At the transition-state theory on RPBE with r2SCAN+rVV10's prefactor level, a single Cu adatom at an Si-substituted A-type step of Cu(111), with every second edge atom replaced by Si (remark: the same calculation in r2SCAN+rVV10 missed its lab check on barriers; the added element's arrangement is assumed; the prefactor is assumed, and may be tenfold off; only a scale, as the barrier is under 3 kT) shows an exchange-mediated step-descent rate per path, 400 °C of 1e+11 s⁻¹.
According to transition-state theory on RPBE with PBEsol's prefactor, a single Rh adatom at a B-type step on Rh(111) with 50% Sn in the edge row, at every other site (remark: the same calculation in r2SCAN+rVV10 missed its lab check on barriers; the adatom is metastable, as it's lower once it enters or rearranges the surface; the added element's arrangement is assumed; the prefactor is assumed, and may be tenfold off) has an exchange-mediated step-descent rate per path, 25 °C of 6e+10 s⁻¹.
According to transition-state theory on RPBE with PBEsol's prefactor, a single Ir adatom at a B-type step on Ir(111) with 50% Mn in the edge row, at every other site (remark: the same calculation in r2SCAN+rVV10 missed its lab check on barriers; the adatom is metastable, as it's lower once it enters or rearranges the surface; the added element's arrangement is assumed; the prefactor is assumed, and may be tenfold off) has an exchange-mediated step-descent rate per path, 25 °C of 8e+07 s⁻¹, an exchange-mediated step-descent rate per path, 100 °C of 6.4e+08 s⁻¹, an exchange-mediated step-descent rate per path, 250 °C of 6.9e+09 s⁻¹ and an exchange-mediated step-descent rate per path, 400 °C of 2.6e+10 s⁻¹.
According to transition-state theory on r2SCAN+rVV10 with PBEsol's prefactor, a single Cu adatom at a triangular-microfacet step edge (B step) on the (0001) face of Ru (remark: this method missed its lab check on barriers; the program warned about an electronic state; the slab's magnetism may be an artefact; the prefactor is assumed, and may be tenfold off) has an exchange-mediated step-descent rate per path, 25 °C of 6.3e-06 s⁻¹, an exchange-mediated step-descent rate per path, 100 °C of 0.021 s⁻¹, an exchange-mediated step-descent rate per path, 250 °C of 220 s⁻¹ and an exchange-mediated step-descent rate per path, 400 °C of 36000 s⁻¹.
According to transition-state theory on PBEsol with r2SCAN+rVV10's prefactor, a single Cu adatom at a close-packed step of Ag(100) (remark: the same calculation in r2SCAN+rVV10 missed its lab check on barriers; the prefactor is assumed, and may be tenfold off) has an exchange-mediated step-descent rate per path, 25 °C of 480000 s⁻¹, an exchange-mediated step-descent rate per path, 100 °C of 1.2e+07 s⁻¹, an exchange-mediated step-descent rate per path, 250 °C of 4.3e+08 s⁻¹ and an exchange-mediated step-descent rate per path, 400 °C of 3.2e+09 s⁻¹.
At the transition-state theory on r2SCAN+rVV10 with PBEsol's prefactor level, a single Mo adatom at a close-packed step on Mo(110) with Ti in every other edge site (remark: this method missed its lab check on barriers; the adatom is metastable, as it's lower once it enters or rearranges the surface; the program warned about an electronic state; the slab's magnetism may be an artefact; the added element's arrangement is assumed; the prefactor is assumed, and may be tenfold off) shows an exchange-mediated step-descent rate per path, 25 °C of 2.1 s⁻¹, an exchange-mediated step-descent rate per path, 100 °C of 530 s⁻¹, an exchange-mediated step-descent rate per path, 250 °C of 300000 s⁻¹ and an exchange-mediated step-descent rate per path, 400 °C of 1e+07 s⁻¹.